The recoil ejection of Al from the surface of initially bare Al(110), then modified (added O: 8.9 per nm²) (kick along the outward normal to the Al atom, which has 2 Al-Al and 4 Al-O bonds to the surface and lies 0.49 Å below the highest atom, 0.90 nm² cell at 0 K, one trajectory after a recoil of 15.51 eV) was studied in r2SCAN molecular dynamics, where its rise of the Al (at 46.45 fs) equals 3.57 Å, its rise of the Al (at 55.45 fs) equals 4.01 Å, its rise of the Al (at 67.5 fs) equals 4.54 Å, its rise of the Al (at 80.78 fs) equals 5.07 Å and its rise of the Al (at 92.54 fs) equals 5.51 Å.